{"compound": "LaNi2Si (11-20) surface", "space_group": "R-3m", "system": "4.0-Å-thick slab", "method": "PET-MAD-S 1.6 (machine-learned potential)", "surface energy [J/m2]": 1.56}
{"compound": "ordered Ge0.5Si0.5P", "space_group": "Cm", "method": "PBE+D3(BJ)", "remark": "doubtful", "mean electron effective mass [m_e]": 0.32}
{"compound": "GaIn5Se4Te2", "space_group": "Cm", "system": "isolated sheet, layer count 1", "method": "PBE+D3(BJ)", "remark": "doubtful", "ionization energy [eV]": 5.55}
{"compound": "wolframite-type O4WZn (001) surface", "system": "5.0-Å-thick slab", "method": "HSE06@PBE", "calculated smallest direct gap [eV]": 5.711}